First-principles data

When a tetragonal Ir3Si (001)/α-CaF2 (110) stack is calculated with r2SCAN+rVV10, the shortest distance across is 2.25 Å and the interface dipole is 1.45 eV.
We ran r2SCAN+rVV10 with HSE06 band edges on the tetragonal CuGaSe2 (101)/tetragonal ZnGeAs2 (101) heterointerface, fit 2 (remark: this method missed its lab check) and found that its valence offset (film less substrate) is -0.80 eV and its conduction offset (film less substrate) is -0.46 eV.